Computed values

titanium disilicide (Fddd, #70), Ru impurity, rich limits set by the pure elements or spontaneous vacancies, ignoring other compounds
functional: optB86b-vdW on r2SCAN geometries
remark: the same calculation in r2SCAN missed its lab check; this route is in doubt
equilibrium activation energy of diffusion by Ti vacancies, from its most stable site (Ti-rich): 7.70 eV
equilibrium activation energy of diffusion by Ti vacancies, from its most stable site (Si-rich): 6.05 eV

monoclinic hafnium oxide (P21/c, #14), interstitial Ru, charge +3, spin 1/2, about Ci symmetry
functional: PBEsol on HSE06 geometries
net spin on all the Hf atoms: 0.01 electrons
net spin on all the O atoms: 0.29 electrons
net spin on all the Ru atoms: 0.70 electrons

CH3O adsorbed on Mo(321), 1.11 nm² cell
functional: rev-vdW-DF2
work function (11.7 per nm²): 2.31 eV
mean Bader charge per adsorbate (11.7 per nm²): -0.62 e

L21 Ni2HfAl, (001) top surface, current along [110], single crystal with fully diffuse surfaces
functional: r2SCAN + a Boltzmann size-effect model
remark: not checked against measurements; its bulk resistivity comes from a calculation that missed its lab check
square-wire resistivity at 295 K (5 nm wide): 59.2 μΩ cm
square-wire resistivity at 295 K (10 nm wide): 48.2 μΩ cm
square-wire resistivity at 295 K (20 nm wide): 43.1 μΩ cm

the aqueous cleavage of the Si-O bond of Si(CH3)3-OSi(CH3)3 by water, 3 further explicit waters, in pure water, direct path with no adduct
functional: PBE0-D3(BJ)/SMD//B3LYP-D4
remark: this method missed its lab check; the change with temperature is unreliable
log10 of the Eyring rate per bond in s⁻¹ (80 °C, in pure water): -12.5
log10 of the Eyring rate per bond in s⁻¹ (160 °C, in pure water): -9.7

wurtzite Al0.75Sc0.25N with La on 8.33% of the cation sites, (0001) film at 0% biaxial strain, one quasi-random Al32Sc12La4N48 cell, lowest unconstrained path found for polarization reversal in 48 formula units
functional: DFT-PBEsol
remark: not checked against measurements
switching barrier: 61.7 meV per formula unit

TiB2 (P6/mmm), H trapped at a vacancy of B, H next to 1 B
functional: RPBE on rescaled r2SCAN geometries
remark: not checked against measurements
binding energy of interstitial H to the vacancy (positive if they attract, without zero-point energy): 1.66 eV
binding energy of interstitial H to the vacancy (positive if they attract, with zero-point energy from r2SCAN): 1.71 eV

β-silicon nitride, Os replacing Si, net spin 0 μB at charge -2 and 1 μB at charge -3
functional: DFT-r2SCAN
remark: one charge is never the lowest (negative U); the spin is unsure; this method missed its lab check
transition level above valence band (-2/-3): 3.48 eV
transition level below conduction band (-2/-3): 1.51 eV

H interstitial in 1:1:4 (In:Ga:Zn) amorphous In-Ga-Zn oxide
functional: HISS
remark: a learned potential made the glass; not checked against measurements; some of its traps are shallow in r2SCAN, and may ionise in a larger cell
standard deviation over sites of the transition level (+1/-1): 0.25 eV
standard deviation over sites of the transition level (+1/-1, after any downhill hop at each charge): 0.26 eV

the aqueous cleavage of the Si-O bond of SiF3-OSiH3 (a cluster model of SiO2) by H2SO4, 3 further explicit waters, etchant at 1 mol/L, its parts already together, an alternative to the lowest path found, associative path
functional: LC-ωPBE-D3(BJ)/SMD//B3LYP-D4
remark: this method missed its lab check
Gibbs energy barrier at 25 °C (largest rise from the reactants or any minimum reached first): 69.0 kJ/mol

H2O adsorption complex on clean Ta(110), coverage 0.81 per nm², reacted: split into OH (on Ta) and H (on Ta), 1 O-H bond opened
functional: RPBE
remark: the same calculation in r2SCAN+rVV10 missed its lab check; other products may be lower
reactive adsorption energy from the gas (negative if exothermic): -2.45 eV

gallium nitride, Fe replacing Ga, net spin 5 μB at charge 0 and 4 μB at charge -1
functional: HISS
remark: this level is far from its measurements; such barriers missed their lab check, and real ones can be far lower
classical capture barrier from the configuration-coordinate curves (electron capture at charge 0): 0.21 eV
Marcus capture barrier (electron capture at charge 0): 0.19 eV
classical capture barrier from the configuration-coordinate curves (hole capture at charge -1): 1.88 eV
Marcus capture barrier (hole capture at charge -1): 1.87 eV

amorphous SiO2 with 4.1 OH/nm², reaction O-H* + HfCp(NMe2)3 → O-Hf(C5H5)(NMe2)2* + HNMe2 (HfCp(NMe2)3 = (cyclopentadienyl)tris(dimethylamido)hafnium) at a full inhibitor layer of 1,3-dimethylimidazol-2-ylidene (bound by IMe + H* → C5H9N2*; 0.7 per nm²), 1.45 nm² cell
functional: HSE06-D3(BJ)//r2SCAN+rVV10
remark: not checked against measurements; one patch of a glass that a learned potential made; the slab has a lower form
reaction energy (from the separated reactants to the adsorbed products): -2.13 eV

ruthenium aluminide (Pm-3m, #221), freestanding 0.75-nm-thick (100)-oriented thin film, 5 atomic layers, both faces Al-terminated
functional: PBEsol on rescaled r2SCAN geometries
density of states at the Fermi level: 0.201 states/(eV atom)

amorphous InGaZnO4 of low density (5.53 g/cm³), O atom (bonded to 1 Ga and 2 Zn at 1.84 to 1.93 Å), defect-free, quenched sample 5
functional: HSE06 on r2SCAN geometries
remark: such values missed their lab check; a learned potential made the glass
quadrupole coupling C_Q of ¹⁷O: 5.59 MHz

cubic BAs (F-43m), F on As's site, neutral, F relaxed off the site, 1e20 defects/cm³
functional: HSE06 (partly with r2SCAN force constants) + T-matrix and Boltzmann transport
remark: the same calculation in r2SCAN missed its lab check; from a small supercell, whose images affect the defect strongly
lattice thermal conductivity at 300 K (free paths limited by boundaries to 20 nm): 16.0 W/(m K)
lattice thermal conductivity at 300 K (free paths limited by boundaries to 100 nm): 33.4 W/(m K)
lattice thermal conductivity at 300 K (free paths limited by boundaries to 1000 nm): 52.8 W/(m K)